{"compound": "Ga4 In2 N3 Sb3", "space_group": "Cm", "method": "r2SCAN meta-GGA", "mean distance between the In site and its first-shell neighbors [Å]": 2.189}
{"compound": "In4Al2Sb2PN3", "space_group": "Pm", "method": "DFT (PBEsol)", "mean distance between the In site and its first-shell neighbors [Å]": 2.550}